First-principles data

PBEsol+DMFT at 600 K with a fixed double counting, paramagnetic predicts that tetragonal Ca₂N₄TiV (space group P4mm) (double counting: fixed, bands: pbesol, kelvin: 600) has a paramagnet's gap by DMFT of 0.0 eV, a mass enhancement by DMFT of 3.04, an electronic heat capacity coefficient γ by DMFT, per formula unit of 25.5 mJ/(mol K²), a paramagnet's largest lasting local moment along one axis by DMFT of 0.77 μB and a largest instantaneous local moment along one axis by DMFT of 1.69 μB.